Simulation summary

Crystal & Symmetry & Functional & Bulk modulus [GPa] \\
\hline
CaCu$_{6}$Ga$_{2}$ & P4/mmm & DFT (PBEsol) & 100 \\